formula; case; functional; remark; energy change on desorption of the etch product [eV]
(111)-oriented SrF2 surface; reaction SrBr* + F* → Sr vacancy + SrFBr(g) at a top Sr atom (originally bonded to 7 F), 1.29 nm² cell; rev-vdW-DF2//r2SCAN+rVV10; not checked against measurements; 6.08
(110)-oriented MgF2 surface; reaction Mg(tfac)2* → Mg vacancy + Mg(tfac)2(g) (tfac = trifluoroacetylacetonate) at a top Mg atom (originally bonded to 5 F), 1.58 nm² cell; HSE06-D3(BJ)//r2SCAN+rVV10; "not checked against measurements; a state may be metastable"; 4.20